First-principles data

ScRh2NiB (P4/mmm), Mn(Rh), site fraction 1/12 / HSE / density of states within about 0.4 eV of the Fermi level 0.146 states/eV per atom / spin polarisation near the Fermi level -36.29 % / net spin moment of the cell 2.289 μB / largest spin moment on one atom 2.913 μB
RhPt4 (R-3m), (10-11) surface plane, film thickness 4.8 Å / SOGGA (remark: doubtful: it includes the strain energy of another functional's geometry) / surface energy 2.34 J/m²
CuBC4N4 (P-43m), Ta(Cu), site fraction 1/4 / GW (G0W0 from r2SCAN) / computed gap between filled and empty levels 1.900 eV
Ni2AuGa, (100) film, about 9 Å thick (on the ordered crystal's own axes), with Pd for the outermost Ni / optB88-vdW / computed band gap 0.00 eV
HfZr2Ti2N5 (Immm), v(Zr)^0, cell size N_atoms = 50 / HSE / density of states within about 0.4 eV of the Fermi level 0.287 states/eV per atom
Sr2Bi2O4BrCl (Pm) / r²SCAN / energy of formation -2.21 eV per atom
Cd4ZrTiO8 (P2221) / LDA (remark: doubtful: it includes the strain energy of another functional's geometry) / energy of mixing from Cd2TiO4 and Cd2ZrO4 in the P4322 structure 3.428 meV/atom
Ga2S2Te (I41md), Sb substituting for Te, 1 in 8 / HSE / lattice constant a 7.160 Å / lattice constant c 10.29 Å / mean distance from the doped site to its 2 nearest neighbours 2.629 Å / change in volume per atom -0.034 %
Y2Sc2CdIn11 (Cm), large pair separation / mBEEF / density of states within about 0.4 eV of the Fermi level 0.409 states/eV per atom
Sc4Pt2CuZn, (11-20) film, ~9 Å thick ({110} of the parent cubic lattice) / WC / density of states within about 0.2 eV of the Fermi level 0.869 states/eV per atom
SiS (Imma) / HSE06+D3 / computed band gap 0.96 eV
TiTaNbMo6 (Fmm2), (110) surface plane, film thickness 8.6 Å / r2SCAN+SOC / work function 4.07 eV